First-principles data

Formula & Space group & Method & Heat of formation [eV/atom] \\
\hline
SnGe$_{6}$Se$_{5}$Te$_{2}$ & Imm2 & PET-OMat-S (machine-learned potential) & -0.20 \\